When H2 adsorbed on a full inhibitor layer of bis(dimethylamino)dimethylsilane (bound by SiMe2(NMe2)2 + H* → SiC4H12N* + C2H7N; 0.7 per nm²) on methylated a-SiO2 (SiOCH model) with 2.8 Si-CH3 and 1.4 OH per nm² (1.45 nm² supercell, gas pressure 10 Pa) is calculated with transition-state theory on rev-vdW-DF2//r2SCAN+rVV10 (remark: r2SCAN+rVV10 missed its lab check on layers' densities and losses; one patch of a glass that a learned potential made; the slab may have a lower form), the log10 of the equilibrium fractional coverage by the intact molecule, ignoring reactions (250 °C) is -7.6.